DD-RSH-CAM predicts that bismuth at the cadmium position in wurtzite CdS (space group P63mc) has a distance from the Bi atom to its nearest neighbour, S (charge +2) of 2.59 Å, a displacement of the Bi atom from the lattice site (charge +2) of 0.05 Å, a distance from the Bi atom to its nearest neighbour, S (charge +1) of 2.67 Å, a displacement of the Bi atom from the lattice site (charge +1) of 0.03 Å, a distance from the Bi atom to its nearest neighbour, S (charge 0) of 2.67 Å and a displacement of the Bi atom from the lattice site (charge 0) of 0.69 Å.
r²SCAN+rVV10 gives a polar o-phase (Pca21) HfO2 (001) film with 6 layers of metal ions and vacuum on both sides ([001] polar axis, two-sided H2O adsorption, 1 per side per 26 Å² cell, sides defined by the as-cut polarization) (remark: not checked against measurements; the film left that phase as it relaxed, and what it became depends on the search; sensitive to the arrangement of H; the k-mesh can miss a band edge) an electron affinity (polarization's positive face) of 1.97 eV.
HSE06 on r²SCAN+rVV10 geometries predicts that ZB GaN containing 12.5% magnesium and 4.17% tungsten (cation basis) (0 GPa, Ga40Mg6W2N48 quasirandom supercell, single configuration) (remark: this method missed its lab check) has a theoretical band gap (counting any defect levels) of 2.07 eV.
HSE06 + transition-state theory with a kT/h prefactor gives a Si dangling bond backed by two Si and one Ge near the interface of the HfO2/SiO2 stack on Si0.5Ge0.5(001) strained to Si (0.5 Å into the Si0.5Ge0.5 from interface 1, the upper (001) face of Si0.5Ge0.5 against SiO2, total charge 0, reaction: Si-H → bare Si + H in a nearby bond) (remark: one path at one site in one model; this method missed its lab check) a log10 of the zero-point-corrected forward rate per second (at 125 °C) of -18.3 and a log10 of the zero-point-corrected forward rate per second (at 400 °C) of -5.3.
r2SCAN gives a Zn atom (bonded to 4 O; 3.57 Å from the defect) at an O vacancy (charge 0; the missing O was bonded to 1 Ga and 2 Zn; nearest metals Zn at 1.3 Å, Ga at 1.6 Å, Zn at 1.7 Å, Zn at 3.4 Å and Ga at 3.5 Å) in amorphous Ga-Zn oxide (Ga:Zn = 1:2) (remark: such values missed their lab check; a learned potential made the glass) a quadrupole coupling C_Q of ⁶⁷Zn of 32.8 MHz and a field-gradient asymmetry η of 0.36.
dielectric-dependent r²SCAN hybrid on r²SCAN geometries predicts that Ti_Ga at an (a+c)-type threading mixed dislocation in gallium nitride (GaN) (space group P63mc) (slip vector 1/3⟨11-23⟩, slip plane (1-100), line sense [0001], minimum-energy core found, single defect in a cell 10.4 Å long along the line) (remark: the same calculation in r2SCAN missed its lab check in Si; may not be converged with the cell's size) has a binding energy to the dislocation (positive if they attract, charge +1) of 1.15 eV.
transition-state theory on r²SCAN+rVV10 gives one Ar atom in hydrogenated amorphous silicon carbonitride (a-SiCN:H, 21 at.% H, Si46N32C26H28 cell) (at one cell's bottleneck, in a ring of 10 Si, 6 C and 4 N atoms, centred 1.69 Å from the nearest atom of the undisturbed glass, closest contact Ar to H 2.24 Å) (remark: not checked against measurements; the glass is a bond-switching model; uncertain by an order of magnitude or more; a real film may be far more permeable) a log10 of the permeability in mol/(m s Pa) (that cell's, dilute gas, 25 °C) of -28.0, a log10 of the permeability in mol/(m s Pa) (that cell's, dilute gas, 200 °C) of -22.7 and a log10 of the permeability in mol/(m s Pa) (that cell's, dilute gas, 400 °C) of -20.0.
r²SCAN+rVV10 predicts that the etch step (*N)2(*NH)Si(OH) + H2O(g) + NH3(g) → (*N)2Si(OH)2···*NH2 + NH3(g) (H2O adding across the Si-N back bond (to *NH), with NH3 as the proton's relay) on (0001) face of beta-Si3N4 carrying 6.0 NH2 and 6.0 NH groups per square nanometer (simulation cell of 1.50 nm²) (remark: the saddle covers only a later part of the step) has a zero-point correction to the activation barrier (from the adsorbed state) of -0.02 eV and a zero-point correction to the transition-state energy (relative to the separated reactants) of 0.14 eV.
G₀W₀@r²SCAN + r²SCAN relaxation energies predicts that platinum in an interstitial position in tetragonal F2Mg (remark: a lower state may be missing; spin-orbit coupling matters here, and is left out; less sure for a partly filled d or f shell; an unsure finite-size correction; the carriers may be the host's own; a charge may not be stable; the host's gap may be too narrow; not converged with the cell's size; not checked against measurements) has a transition level above valence band (+4/+3) of 2.45 eV.
r2SCAN predicts that a complex of boron at the silicon position and lanthanum at the hafnium position in hafnon (HfO4Si) (charge 0, Cs symmetry, local vibrational mode: the 3rd highest of 3, in a phonon gap) (remark: its lab check passed, but had no case like this) has a harmonic wavenumber of 775 cm-1 and a harmonic wavenumber (¹⁰B in place of ¹¹B at the defect's B) of 782 cm-1.
r2SCAN gives Ti substituted at the Ni position in non-crystalline Ni50Ta50 (average over sites) (remark: not checked against measurements; a learned potential made the glass; some hops end in hardly any well; only 1 site gave a value; sites were chosen for an easy hop of the host's atom) a barrier to hop into a neighbouring Ni vacancy of 2.76 eV.
HSE06 ΔSCF on r²SCAN+rVV10 geometries gives a surface Si atom (bonded to 3 Si, and to F of the adsorbate; 5.4 Å below the adsorbate-free surface's top heavy atom) beside reacted XeF2 (split into Xe (with no bond to the surface) and 2 × F (on Si)) on Si(111), with one Cl on each top Si atom (coverage 0.87 per nm²) (remark: its lab check passed, but had no case like this; other products may be lower) a core-level Si 2p3/2 binding energy (from the vacuum level of the adsorbate-free surface, calibrated to one measured line) of 106.40 eV and a core-level Si 2p3/2 binding-energy shift (relative to the substrate's own line) of 1.17 eV.
r2SCAN gives an O atom (bonded to 2 In and 1 Zn; 3.28 Å from the defect) at two interstitial H from a split H2 (charge 0; as one H on metal and a hydroxyl; the metals nearest to either H are Zn at 1.7 Å, Zn at 1.7 Å, Zn at 2.3 Å, Zn at 2.4 Å and Zn at 2.6 Å) in a-InZnO (In:Zn = 1:5) (remark: not checked against measurements; a learned potential made the glass; with the core hole its sign may differ) an initial-state O 1s binding-energy shift (relative to its element's mean in the defect-free film) of -0.42 eV and an initial-state O 1s binding-energy shift (relative to the same atom without the defect) of -0.14 eV.
rev-vdW-DF2 gives the TiSi2(111) surface reaction TiBr4* → TiBr3* + Br* (C54 structure, Si-terminated slab, 5.9 at./nm² of preadsorbed I) (in-plane cell area 1.36 nm²) (remark: this method missed its lab check on clean surfaces' barriers; the layer has a lower arrangement that the search missed; the layer rearranges into a higher form than its reference, and a lower one may exist; only an estimate, as no saddle converged; it binds differently on the clean surface) an energy of the transition state less that on the clean surface, both relative to the gas of 0.58 eV.
DD-RSH-CAM gives gold in an interstitial position in 2H-MoS2 (space group P63/mmc) (remark: a lower state may be missing; spin-orbit coupling matters here, and is left out; less sure for a partly filled d or f shell; a charge may not be stable; this method missed its lab check) a transition level below conduction band (+1/0) of 0.20 eV and a transition level below conduction band (0/-1) of 0.15 eV.
binary-encounter-Bethe (BEB) theory on G0W0 levels//ωB97X-D3(BJ) predicts that gaseous GaCl2(OPh) (name: dichloro(phenoxo)gallium) (remark: not checked against measurements) has a total electron-impact ionization cross section at 10 eV of 0.290 Å², a total electron-impact ionization cross section at 12 eV of 0.979 Å², a total electron-impact ionization cross section at 15 eV of 3.57 Å², a total electron-impact ionization cross section at 20 eV of 8.89 Å², a total electron-impact ionization cross section at 30 eV of 16.4 Å² and a total electron-impact ionization cross section at 50 eV of 22.7 Å².